Relaxed structures from a DFT study of these cases:
- C on O's site with added H near the interface of amorphous Al2O3 on amorphous InGaZnO4
- C on O's site near the interface of amorphous Al2O3 on amorphous InGaZnO4

They can include metastable forms and reference structures, such as a clean host or a free molecule. Learned potentials proposed many of the starting structures, and made any amorphous part.

A periodic cell (Al52CGa20HIn20O157Zn20, charge +2, net moment 1 μB), relaxed in r2SCAN:
271
Lattice="11 0 0 0 11 0 0 0 25.6374" pbc="T T T"
Ga 8.248 3.693 0.342
O 7.577 9.441 0.273
O 0.294 9.902 0.268
Zn 6.908 0.23 0.538
In 2.558 3.914 0.457
Zn 3.539 0.47 0.615
O 5.707 7.161 0.711
In 9.444 9.016 1.025
Ga 5.68 5.266 1.11
In 10.935 6.107 1.125
In 3.564 7.455 1.075
O 1.375 7.684 1.127
O 5.918 3.128 1.235
O 8.983 5.228 1.179
O 3.825 5.338 1.316
O 3.406 9.726 1.506
O 3.126 2.16 1.556
O 9.021 2.551 1.618
Zn 10.913 2.888 1.623
O 0.469 0.992 1.742
Zn 1.535 9.597 1.835
O 0.927 4.432 2.168
O 5.884 0.168 2.28
O 8.988 10.46 2.512
Ga 5.724 1.979 2.615
O 9.725 7.479 2.558
O 6.401 5.472 2.889
Zn 8.491 5.739 3.033
Ga 10.538 0.248 3.097
O 4.297 7.677 3.113
Ga 2.841 1.952 3.329
In 4.362 9.827 3.395
Zn 8.703 2.698 3.477
O 0.537 9.691 3.546
O 1.229 6.733 3.721
O 2.872 0.227 3.899
O 4.543 2.599 3.896
Ga 1.5 4.883 3.866
Ga 10.883 7.946 3.932
In 7.517 10.642 3.948
O 7.097 1.75 3.963
Zn 5.07 4.508 4.019
O 9.376 4.29 4.297
In 6.053 7.201 4.268
O 10.103 1.41 4.45
O 1.676 2.918 4.362
Zn 2.996 7.115 4.409
O 6.101 9.278 4.4
O 3.287 5.114 4.527
O 7.977 6.695 4.933
Zn 1.76 10.233 5.109
Zn 10.857 3.195 5.328
O 3.107 8.859 5.336
O 6.351 4.02 5.471
Ga 6.149 2.179 5.636
O 0.911 4.859 5.765
O 10.721 8.06 5.753
O 8.554 10.085 5.756
H 3.734 0.908 6.016
In 8.319 4.78 6.031
O 5.024 6.638 6.058
C 4.803 0.871 6.229
In 2.71 3.744 6.152
In 9.763 0.742 6.463
In 8.744 7.985 6.536
O 7.594 1.516 6.626
Zn 0.359 6.399 6.716
O 0.709 10.658 6.689
O 9.913 2.854 7.032
O 5.147 10.783 6.994
In 3.844 7.973 7.06
Zn 5.643 5.202 7.288
O 9.507 6.055 7.308
O 1.685 2.48 7.389
O 4.263 3.818 7.453
O 1.745 7.537 7.637
O 7.041 8.484 7.621
In 7.269 10.564 7.568
Ga 0.586 9.068 7.694
O 7.371 4.461 7.912
Zn 1.632 0.711 8.146
O 9.026 0.375 8.433
O 9.929 8.652 8.355
In 8.055 2.513 8.525
Ga 4.428 2.581 8.774
In 0.253 3.225 8.769
Ga 4.641 10.564 8.83
O 6.061 1.83 8.943
O 4.209 8.786 8.894
Zn 8.623 5.499 9.014
O 5.391 6.234 9.017
O 3.456 0.92 9.107
O 1.492 9.732 9.26
In 6.299 8.073 9.538
O 0.453 1.285 9.639
O 6.295 10.273 9.641
O 9.431 3.837 9.665
Zn 1.991 7.854 9.686
O 1.579 4.204 10.012
Ga 9.796 7.971 10.068
O 8.147 7.031 10.181
O 4.247 3.584 10.329
In 9.833 0.286 10.425
Ga 4.48 5.415 10.365
O 0.291 7.011 10.43
O 8.201 1.626 10.612
Zn 2.225 10.956 10.625
Zn 6.401 1.035 10.709
O 3.108 6.7 10.716
Ga 2.609 3.197 11.21
O 9.676 9.395 11.261
In 9.172 3.053 11.732
In 1.027 5.51 11.669
O 2.273 1.506 11.764
O 3.153 9.622 11.83
O 5.366 6.004 11.942
Zn 7.45 6.37 12.008
Ga 4.171 7.59 11.983
O 5.721 8.623 12.029
O 5.272 1.213 12.209
O 10.994 3.698 12.306
O 8.118 4.675 12.441
O 10.164 1.035 12.528
O 2.747 4.472 12.51
Zn 4.834 10.4 12.581
Ga 0.936 1.328 13.012
Ga 9.723 8.989 13.076
O 8.196 7.853 13.175
Zn 4.32 4.907 13.441
O 0.456 8.326 13.442
Ga 2.169 9.172 13.379
O 3.19 7.486 13.483
Ga 5.944 2.054 13.673
O 7.807 2.228 13.703
O 0.379 5.708 13.669
Ga 6.61 8.533 13.802
O 5.859 3.868 13.943
O 1.454 10.822 13.936
Al 0.019 4.053 14.124
Al 7.717 4.136 14.072
O 6.178 10.281 14.12
O 0.871 2.508 14.358
O 9.439 10.023 14.557
Al 0.537 7.051 14.704
In 9.292 1.135 14.783
O 9.375 3.823 14.861
O 7.413 5.662 15.03
O 3.069 9.312 15.111
O 5.663 7.686 15.233
O 4.089 5.765 15.298
Al 3.6 7.584 15.322
O 5.308 1.536 15.372
Al 6.145 0.012 15.729
O 1.932 6.833 15.707
O 10.122 7.325 15.681
Al 1.907 10.514 15.681
O 3.035 3.465 15.792
Al 5.782 5.784 15.834
O 0.635 4.324 16.024
Al 1.368 2.575 16.09
Al 2.412 5.111 16.064
Al 8.547 6.578 16.11
Al 9.753 9.08 16.068
O 7.808 0.366 16.229
O 2.241 1.075 16.311
O 8.098 8.364 16.325
Al 4.554 2.83 16.408
O 0.406 9.749 16.366
O 10.485 1.918 16.481
Al 9.746 3.607 16.684
O 5.701 4.184 16.754
O 5.465 9.823 16.822
Al 6.452 8.304 16.953
O 8.018 2.851 17.245
O 8.874 5.186 17.192
O 6.646 6.471 17.349
O 3.914 7.71 17.288
Al 7.229 4.365 17.63
O 2.671 10.216 17.679
Al 7.868 1.197 17.792
O 2.474 5.26 17.834
O 4.266 2.009 17.928
Al 4.124 9.358 17.862
Al 2.603 1.117 18.148
O 1.498 2.641 18.052
Al 0.928 9.635 18.078
Al 2.689 6.918 18.34
O 10.278 3.56 18.492
O 1.333 8 18.55
O 10.139 9.145 18.55
O 6.446 0.579 18.64
Al 10.847 1.837 18.658
Al 1.123 4.356 18.655
O 6.699 8.55 18.727
O 0.832 0.255 18.831
O 9.286 0.864 18.776
O 0.085 5.794 18.886
Al 9.42 5.096 19.207
Al 7.169 6.839 19.162
O 7.423 4.798 19.33
O 8.908 6.886 19.317
Al 10.661 7.487 19.272
Al 5.091 1.57 19.47
O 4.503 9.386 19.638
Al 9.438 10.343 19.662
Al 6.339 10.017 19.799
O 3.307 0.941 19.877
O 3.421 6.771 19.943
O 1.851 4.276 20.347
O 0.415 1.955 20.447
O 5.917 6.432 20.362
O 5.974 2.844 20.454
O 7.954 10.21 20.513
Al 0.935 0.231 20.718
Al 4.804 7.801 20.743
Al 6.129 4.664 20.8
O 5.534 0.398 20.875
O 9.736 4.748 20.929
O 2.041 9.792 20.853
Al 3.722 10.526 20.931
O 0.08 7.512 21.002
Al 2.925 5.506 21.067
O 10.41 10.393 21.087
Al 1.277 3.024 21.479
O 6.154 8.822 21.468
O 4.356 4.608 21.643
Al 6.585 1.689 21.814
Al 0.025 5.809 21.8
Al 1.643 8.195 21.776
O 3.582 8.229 22.024
Al 7.568 9.628 22.134
O 8.263 2.353 22.241
O 1.786 6.293 22.162
O 7.171 4.867 22.317
Al 8.863 4.21 22.386
O 0.967 0.507 22.528
O 2.675 2.486 22.505
O 0.377 3.972 22.631
O 3.838 10.939 22.744
Al 4.137 3.391 22.916
Al 10.588 10.253 22.872
O 6.968 0.111 23.004
O 9.031 9.077 22.993
O 5.606 2.425 23.124
O 9.762 5.939 23.09
Al 2.447 0.874 23.289
O 0.752 8.882 23.282
Al 4.134 7.893 23.643
Al 6.567 5.738 23.745
O 5.016 6.425 23.663
Al 5.326 10.805 23.704
Al 9.251 7.46 23.752
Al 8.704 1.727 23.856
O 9.984 0.521 24.202
O 9.281 3.542 24.231
O 7.572 7.14 24.237
Al 0.066 3.927 24.326
O 5.354 9.111 24.265
O 4.064 3.474 24.69
O 2.814 8.018 24.767
O 2.125 0.529 24.943
Al 5.701 2.632 25.024
Al 1.049 8.388 25.004
O 6.664 4.575 25.141
O 5.179 0.796 25.19
O 7.488 1.928 25.154
O 0.986 5.132 25.199
O 10.264 7.64 25.212
Al 6.539 8.198 25.232
O 0.552 2.574 25.353
Al 0.437 0.735 25.502

A periodic cell (Al52CGa20HIn20O157Zn20, charge +4, net moment 1 μB), relaxed in r2SCAN:
271
Lattice="11 0 0 0 11 0 0 0 25.6374" pbc="T T T"
O 0.316 10.05 0.122
Ga 8.347 3.627 0.202
O 7.51 9.539 0.281
In 2.521 3.839 0.433
Zn 3.593 0.505 0.675
O 5.664 7.188 0.743
Zn 7.004 0.363 0.802
In 9.424 9.157 0.935
Ga 5.68 5.259 0.959
In 3.522 7.522 1.048
In 10.928 6.08 1.139
O 1.335 7.744 1.11
O 5.823 3.239 1.196
O 8.973 5.146 1.159
O 3.78 5.311 1.312
Zn 10.936 2.458 1.383
O 3.124 2.17 1.622
O 9.035 2.463 1.577
O 3.361 9.784 1.686
Zn 1.407 9.722 1.786
O 0.876 4.112 1.992
O 0.746 0.876 2.339
O 9.425 7.543 2.356
O 8.934 10.521 2.501
O 6.294 0.647 2.631
Zn 8.204 5.871 2.737
Ga 6.1 2.471 2.782
O 6.15 5.457 2.866
Ga 2.244 1.739 3.132
Zn 4.14 5.188 3.247
O 4.024 7.373 3.17
Ga 10.452 0.037 3.361
Zn 9.167 2.813 3.44
O 0.664 6.423 3.491
O 0.374 9.403 3.544
In 4.092 9.543 3.619
Ga 0.938 4.563 3.776
O 4.531 2.74 3.945
Ga 10.364 7.719 3.917
O 7.356 3.041 4.032
O 2.949 0.296 4.139
In 7.466 10.609 4.101
Zn 2.373 7.057 4.239
In 6.11 7.065 4.343
O 5.988 9.156 4.331
O 1.596 2.872 4.421
O 10.2 4.118 4.494
O 9.957 1.242 4.635
O 2.731 5.15 4.584
O 8.177 6.463 4.668
H 3.338 0.752 4.909
C 4.817 2.473 5.185
O 2.854 8.665 5.2
Zn 1.082 9.392 5.388
O 8.881 9.766 5.466
Zn 0.124 2.532 5.682
Ga 6.704 2.619 5.72
O 10.724 7.833 5.737
O 7.171 0.828 5.942
O 3.927 1.992 5.93
In 8.964 4.891 5.977
O 5.105 6.663 6.13
In 2.536 3.985 6.359
In 9.544 0.424 6.635
O 0.715 10.619 6.819
O 7.221 3.999 6.867
In 8.774 8.216 6.865
O 9.629 2.619 7.037
O 0.678 4.766 7.022
In 3.988 8.227 6.96
O 1.514 2.303 7.146
Zn 2.554 0.684 7.244
Zn 0.342 6.589 7.157
O 4.142 10.352 7.32
Zn 5.709 5.318 7.371
O 9.196 6.254 7.54
O 4.148 4.147 7.635
O 1.829 7.782 7.727
In 6.377 10.814 7.697
O 6.95 8.752 7.76
Ga 0.853 9.351 8.179
O 8.441 0.299 8.408
O 6.072 1.886 8.496
In 8.108 2.517 8.558
O 10.149 8.8 8.566
Ga 4.411 2.683 8.697
In 0.24 3.331 8.659
O 3.376 1.183 9.065
O 4.295 8.268 9.071
Zn 8.293 5.599 9.22
O 6.215 5.861 9.213
Ga 3.886 10.153 9.33
O 10.905 1.336 9.431
O 1.987 9.934 9.489
O 9.277 3.968 9.568
Zn 2.353 7.41 9.593
In 6.391 8.213 9.741
O 5.705 10.422 9.793
Zn 1.619 0.804 10.016
O 1.695 3.999 10.013
Ga 10.02 7.94 10.241
O 8.301 7.212 10.341
In 9.474 0.236 10.438
O 4.556 3.473 10.401
O 0.54 6.939 10.406
Ga 4.952 5.286 10.485
Zn 6.11 1.22 10.575
O 7.966 1.73 10.608
O 3.429 6.378 10.74
Ga 2.859 3.147 11.235
O 9.86 9.419 11.344
O 2.227 1.502 11.666
In 9.159 3.027 11.732
In 1.151 5.366 11.688
O 3.466 9.382 11.767
Ga 4.319 7.556 11.985
O 5.978 8.538 11.977
O 5.582 5.983 12.09
O 5.208 1.252 12.233
Zn 7.632 6.445 12.154
O 10.989 3.668 12.299
O 10.11 1.036 12.42
O 8.186 4.682 12.457
Zn 4.986 10.371 12.505
O 2.822 4.339 12.596
Ga 0.904 1.3 12.916
Ga 2.306 9.129 13.242
Ga 9.876 9.061 13.18
O 8.378 7.89 13.3
O 0.577 8.303 13.418
Zn 4.371 4.943 13.485
O 3.285 7.381 13.46
Ga 5.985 2.06 13.654
O 7.854 2.228 13.674
O 0.447 5.67 13.666
Ga 6.753 8.536 13.843
O 1.533 10.784 13.764
O 5.909 3.864 13.976
Al 0.028 4.022 14.128
Al 7.751 4.13 14.082
O 6.274 10.28 14.078
O 0.739 2.38 14.359
Al 0.615 7.041 14.683
O 9.564 10.078 14.657
In 9.346 1.183 14.817
O 9.396 3.793 14.892
O 7.483 5.67 15.028
O 3.141 9.305 15.02
O 5.736 7.681 15.217
O 5.35 1.525 15.339
O 4.151 5.757 15.329
Al 3.656 7.576 15.294
Al 1.95 10.516 15.508
Al 6.202 0.016 15.691
O 3.061 3.439 15.735
O 1.995 6.82 15.7
O 10.223 7.336 15.696
Al 5.847 5.79 15.832
O 0.678 4.287 15.993
Al 2.465 5.092 16.039
Al 1.393 2.541 16.063
Al 8.647 6.583 16.073
O 7.844 0.408 16.217
Al 9.851 9.082 16.189
O 2.26 1.035 16.251
Al 4.609 2.844 16.343
O 8.165 8.349 16.307
O 0.548 9.73 16.304
O 10.526 1.916 16.562
Al 9.789 3.616 16.715
O 5.758 4.181 16.741
O 5.541 9.822 16.79
Al 6.521 8.298 16.93
O 8.938 5.209 17.201
O 8.073 2.885 17.279
O 3.955 7.73 17.261
O 6.677 6.468 17.36
Al 7.272 4.404 17.628
O 2.775 10.252 17.718
Al 7.913 1.224 17.779
O 2.516 5.254 17.807
Al 4.205 9.367 17.835
O 4.31 2.012 17.853
O 1.559 2.616 18.036
Al 1.05 9.66 18
Al 2.678 1.113 18.089
Al 2.724 6.924 18.29
O 10.15 9.15 18.368
O 10.351 3.567 18.517
O 1.382 8.032 18.539
O 6.488 0.597 18.617
Al 10.895 1.821 18.609
Al 1.176 4.346 18.629
O 6.758 8.57 18.706
O 0.86 0.228 18.828
O 9.318 0.87 18.777
O 0.144 5.798 18.887
Al 7.225 6.858 19.147
Al 9.472 5.107 19.216
Al 10.717 7.494 19.218
O 7.466 4.835 19.334
O 8.967 6.908 19.32
Al 5.122 1.603 19.39
O 4.568 9.413 19.624
Al 9.485 10.315 19.576
O 3.396 0.967 19.837
Al 6.403 10.048 19.75
O 3.45 6.791 19.903
O 1.924 4.269 20.305
O 5.952 6.479 20.345
O 5.934 2.922 20.378
O 0.487 1.912 20.49
O 8.02 10.168 20.487
Al 0.979 0.219 20.693
Al 4.819 7.826 20.709
Al 6.147 4.726 20.761
O 5.631 0.451 20.853
O 9.761 4.726 20.939
Al 3.831 10.575 20.895
Al 2.955 5.527 21.032
O 0.134 7.548 20.95
O 2.133 9.882 20.952
O 10.486 10.343 21.007
Al 1.343 3.052 21.44
O 6.137 8.854 21.477
Al 6.525 1.819 21.697
O 4.379 4.647 21.656
Al 0.043 5.826 21.777
Al 1.696 8.175 21.751
O 3.6 8.181 22.013
O 1.805 6.293 22.126
Al 7.575 9.587 22.088
O 8.191 2.335 22.203
O 7.175 4.885 22.286
O 2.732 2.43 22.433
Al 8.854 4.184 22.389
O 0.476 3.99 22.608
Al 10.501 10.047 22.739
O 3.991 10.917 22.713
O 0.944 0.437 22.789
Al 4.141 3.407 22.899
O 9.015 8.947 22.885
O 7.079 0.071 23.086
O 5.589 2.392 23.113
O 9.796 5.961 23.059
Al 2.604 0.828 23.22
O 0.744 8.811 23.241
Al 4.147 7.894 23.635
Al 8.379 1.333 23.677
Al 6.579 5.755 23.712
O 5.014 6.42 23.735
Al 9.243 7.413 23.769
Al 5.406 10.803 23.784
O 9.797 0.318 23.963
O 9.282 3.653 24.169
Al 0.048 3.877 24.265
O 7.57 7.142 24.295
O 5.35 9.104 24.283
Al 0.5 0.615 24.691
O 4.053 3.469 24.679
O 2.814 8.059 24.761
O 2.31 0.552 24.895
Al 5.701 2.631 25.026
Al 1.03 8.398 24.978
O 7.498 1.943 25.128
O 0.459 2.36 25.15
O 6.679 4.566 25.071
O 0.957 5.043 25.207
O 10.262 7.686 25.21
O 5.253 0.786 25.282
Al 6.534 8.227 25.268

A periodic cell (Al52CGa20HIn20O157Zn20, charge +2, net moment 1 μB), relaxed in r2SCAN:
271
Lattice="11 0 0 0 11 0 0 0 25.6374" pbc="T T T"
Ga 8.277 3.613 0.289
O 7.594 9.427 0.27
O 0.257 9.999 0.32
In 2.585 3.889 0.486
Zn 6.881 0.192 0.58
Zn 3.517 0.417 0.566
O 5.708 7.179 0.726
Ga 5.685 5.27 1.044
O 9.04 5.147 1.103
In 10.966 6.073 1.066
In 3.54 7.449 1.111
O 1.351 7.706 1.11
In 9.441 9.001 1.078
O 5.819 3.056 1.226
O 3.841 5.33 1.295
O 3.14 2.108 1.541
O 3.364 9.71 1.506
O 8.982 2.487 1.628
Zn 10.853 2.874 1.653
Zn 1.499 9.614 1.888
O 0.632 1.095 2.158
O 0.946 4.416 2.15
O 5.837 0.082 2.319
O 9.777 7.396 2.5
Ga 5.596 1.896 2.574
O 8.943 10.441 2.57
O 6.444 5.409 2.782
Zn 8.553 5.68 2.959
Ga 2.244 1.707 3.091
O 4.274 7.613 3.126
Ga 10.475 0.199 3.252
In 4.251 9.757 3.438
Zn 8.644 2.686 3.493
O 0.483 9.626 3.56
O 1.347 6.723 3.761
O 2.755 0.159 3.911
O 6.986 1.786 3.917
O 4.293 2.45 3.852
Zn 5.059 4.539 3.945
Ga 1.51 4.856 3.885
Ga 10.912 7.843 3.918
In 7.437 10.674 4.017
In 6.123 7.162 4.074
O 1.559 2.892 4.331
O 9.364 4.289 4.273
O 9.947 1.391 4.534
O 3.312 5.011 4.529
O 6.017 9.259 4.517
Zn 3.11 7.026 4.679
O 8.028 6.797 4.815
C 4.438 2.023 5.166
Zn 1.731 10.107 5.197
O 6.399 4.192 5.32
O 3.207 8.881 5.311
H 3.728 1.25 5.448
Zn 10.821 3.2 5.37
Ga 6.25 2.393 5.675
O 10.646 8.028 5.691
O 0.929 4.836 5.791
O 8.453 10.15 5.819
O 5.082 6.699 5.911
In 8.306 4.939 5.965
In 2.735 3.643 6.161
In 8.733 8.089 6.543
In 9.762 0.719 6.552
O 7.54 1.606 6.616
In 4.851 8.627 6.641
Zn 0.341 6.398 6.725
O 0.649 10.626 6.715
O 5.091 10.692 7.047
O 9.925 2.825 7.084
Zn 5.579 5.331 7.306
O 9.441 6.149 7.296
O 1.692 2.43 7.421
O 4.267 3.883 7.529
O 1.584 7.549 7.613
O 6.933 8.518 7.578
In 7.12 10.71 7.633
O 7.351 4.495 7.806
Ga 0.578 9.069 7.808
Zn 1.64 0.678 8.2
O 9.864 8.767 8.407
O 8.903 0.433 8.466
In 8.07 2.599 8.527
Ga 4.446 2.604 8.819
In 0.261 3.226 8.79
O 4.248 8.675 8.761
Ga 4.532 10.511 8.818
O 6.097 1.866 8.906
Zn 8.544 5.557 8.983
O 5.592 6.175 9.127
O 3.48 0.964 9.179
O 1.646 9.793 9.219
Zn 2.415 7.825 9.342
O 0.371 1.274 9.64
In 6.29 8.11 9.605
O 9.415 3.914 9.652
O 6.203 10.287 9.712
O 1.602 4.196 10.01
Ga 9.837 7.978 10.095
O 8.154 7.08 10.195
O 4.292 3.575 10.396
Ga 4.564 5.398 10.406
O 0.325 7.035 10.41
In 9.759 0.301 10.454
O 8.174 1.687 10.645
Zn 6.371 1.072 10.687
O 3.179 6.689 10.685
Zn 2.254 10.951 10.669
Ga 2.619 3.213 11.226
O 9.677 9.414 11.294
In 1.053 5.566 11.633
In 9.181 3.114 11.711
O 2.249 1.522 11.762
O 3.205 9.615 11.838
O 5.383 6 12.013
Zn 7.47 6.388 12.004
Ga 4.182 7.577 11.996
O 5.748 8.598 12.038
O 5.273 1.225 12.218
O 0.006 3.725 12.29
O 2.736 4.493 12.523
O 8.098 4.685 12.461
O 10.132 1.06 12.571
Zn 4.887 10.396 12.558
Ga 0.916 1.349 13.002
Ga 9.736 8.997 13.103
O 8.223 7.841 13.211
Ga 2.184 9.172 13.358
Zn 4.314 4.906 13.451
O 3.184 7.48 13.486
O 0.471 8.341 13.455
Ga 5.942 2.063 13.677
O 7.797 2.245 13.749
O 0.413 5.722 13.668
Ga 6.629 8.517 13.812
O 1.465 10.831 13.9
O 5.846 3.87 13.984
Al 0.028 4.073 14.101
Al 7.713 4.132 14.088
O 6.203 10.268 14.116
O 0.867 2.525 14.356
O 9.449 10.015 14.598
Al 0.559 7.063 14.704
In 9.295 1.129 14.768
O 9.39 3.859 14.861
O 7.412 5.654 15.055
O 3.084 9.322 15.101
O 5.668 7.679 15.241
O 4.084 5.77 15.312
Al 3.602 7.589 15.32
O 5.3 1.522 15.37
Al 1.91 10.527 15.631
Al 6.153 0.007 15.716
O 1.939 6.846 15.73
O 10.149 7.327 15.694
O 3.035 3.468 15.787
Al 5.776 5.778 15.841
O 0.64 4.331 16.047
Al 1.37 2.582 16.081
Al 2.417 5.116 16.066
Al 8.58 6.572 16.084
Al 9.77 9.073 16.117
O 7.807 0.376 16.227
O 2.232 1.073 16.296
O 8.106 8.337 16.333
O 0.444 9.742 16.341
Al 4.558 2.832 16.388
O 10.488 1.927 16.488
Al 9.759 3.627 16.676
O 5.695 4.18 16.766
O 5.486 9.82 16.823
Al 6.459 8.288 16.95
O 8.023 2.876 17.245
O 8.884 5.206 17.208
O 3.918 7.717 17.294
O 6.619 6.458 17.377
Al 7.228 4.391 17.627
O 2.696 10.23 17.692
Al 7.867 1.22 17.773
O 2.484 5.261 17.84
O 4.261 2.006 17.906
Al 4.141 9.363 17.852
O 1.506 2.635 18.048
Al 0.959 9.635 18.041
Al 2.609 1.115 18.123
Al 2.691 6.922 18.334
O 10.287 3.566 18.492
O 10.124 9.134 18.46
O 6.449 0.594 18.636
Al 10.848 1.834 18.62
Al 1.122 4.355 18.637
O 1.339 8.011 18.561
O 6.71 8.553 18.727
O 0.828 0.241 18.809
O 9.283 0.866 18.753
O 0.09 5.8 18.885
Al 9.425 5.101 19.206
Al 7.176 6.843 19.162
O 7.427 4.807 19.338
O 8.915 6.894 19.343
Al 10.667 7.489 19.263
Al 5.083 1.581 19.438
O 4.52 9.391 19.636
Al 9.44 10.329 19.597
Al 6.352 10.029 19.776
O 3.317 0.943 19.865
O 3.419 6.776 19.944
O 1.845 4.273 20.34
O 0.415 1.933 20.427
O 5.937 2.872 20.422
O 5.927 6.45 20.377
O 7.97 10.2 20.488
Al 0.942 0.216 20.682
Al 4.806 7.808 20.742
Al 6.13 4.683 20.791
O 5.557 0.415 20.87
O 9.742 4.742 20.932
O 2.066 9.788 20.857
Al 3.738 10.529 20.904
O 0.096 7.512 20.998
O 10.431 10.341 21.015
Al 2.921 5.501 21.059
Al 1.269 3.011 21.453
O 6.144 8.849 21.479
Al 6.555 1.73 21.746
O 4.355 4.617 21.651
Al 0.022 5.803 21.801
Al 1.666 8.175 21.77
O 3.587 8.191 22.038
Al 7.587 9.616 22.104
O 8.228 2.334 22.169
O 1.781 6.271 22.166
O 7.173 4.848 22.314
Al 8.865 4.164 22.375
O 0.955 0.477 22.511
O 2.681 2.46 22.461
O 0.362 3.907 22.634
O 3.871 10.915 22.718
Al 10.571 10.178 22.781
Al 4.128 3.378 22.899
O 9.039 9.02 22.935
O 7.052 0.122 23.027
O 5.592 2.391 23.108
O 9.783 5.92 23.106
Al 2.468 0.843 23.22
O 0.767 8.881 23.281
Al 6.582 5.71 23.749
O 5.034 6.411 23.709
Al 4.145 7.876 23.658
Al 5.363 10.793 23.676
Al 8.547 1.565 23.753
Al 9.258 7.436 23.757
O 9.919 0.439 24.069
O 9.235 3.48 24.177
O 5.381 9.103 24.245
Al 0.021 3.823 24.321
O 7.587 7.109 24.257
O 4.045 3.439 24.672
O 2.822 8.024 24.779
O 2.114 0.521 24.875
Al 5.67 2.593 25.027
Al 1.056 8.414 25.011
O 7.461 1.883 25.148
O 6.657 4.529 25.143
Al 0.38 0.676 25.223
O 5.171 0.751 25.178
O 0.99 5.001 25.183
O 10.28 7.679 25.204
Al 6.549 8.185 25.228
O 0.392 2.446 25.39
